α-cristobalite SiO2(101) with 4.9 single silanols per nm², reaction O-H* + CoCp2 → O-Co(C5H5)* + CpH (first ligand exchange), 1.63 nm² cell; transition-state theory on HSE06-D3(BJ)//r2SCAN+rVV10 (remark: r2SCAN+rVV10 missed its lab check on barriers; a higher saddle may lie on the way; a spin crossing wasn't calculated; the products lie above the transition state); log10 of the rate constant in s⁻¹ from the adsorbed state at 100 °C: -1.8; log10 of the rate constant in s⁻¹ from the adsorbed state at 200 °C: 1.1; log10 of the rate constant in s⁻¹ from the adsorbed state at 300 °C: 3.1; log10 of the rate constant in s⁻¹ from the adsorbed state at 400 °C: 4.4
amorphous Al2O3 bearing 7.2 fluorine atoms per square nanometer, surface Al atom (bonded to F and 4 O, and to Cl of the adsorbate; 1.8 Å below the adsorbate-free surface's top heavy atom) beside intact adsorbed SiMe3Cl, coverage 0.90 per nm²; PBEsol ΔSCF on r2SCAN+rVV10 geometries (remark: its lab check passed, but had no case like this; one small patch, and a learned potential made the glass; the surface is metastable, as it has a lower form); Al 2p3/2 CLS relative to the substrate component: 0.60 eV
shorted MFM stack of NiAl(110)/o-ZrO2(001) (Pca21)/NiAl(110), 8 cation planes thick, CsCl-type NiAl strained to fit the film, abrupt single-domain model, polarization counted from cubic fluorite; LDA on r2SCAN+rVV10 geometries (remark: not checked against measurements; the electrode is strained by up to 7.8%; an electrode reconstructed); out-of-plane E-field in the film (negative if depolarizing): -1.9 MV/cm
pristine (110) facet of Mo, ordered monolayer of the amine C10H6F17N (R-NH2 → RNH2*, R = 1H,1H,2H,2H-perfluorodecyl), 2.86 molecules per nm², 1 per cell; optB88-vdW on rev-vdW-DF2 geometries (remark: this kind of calculation missed its lab check; such changes were mostly too negative; noisy by about 0.05 eV); overlayer-induced change in work function ΔW: -1.17 eV